Simulation summary

formula & space group & functional & remark & result \\
\hline
Fe$_{4}$Cu$_{2}$PtNi & No. 38 & r2SCAN & - & average distance between Cu and its 12 nearest neighbours 2.590 angstrom \\
Cu$_{4}$Ag$_{2}$GaSn & No. 38 & r2SCAN & doubtful: the result may have an error that comes from the set-up or the analysis & average distance between Cu and its 12 nearest neighbours 2.778 angstrom; average distance between Ag and its 12 nearest neighbours 2.824 angstrom \\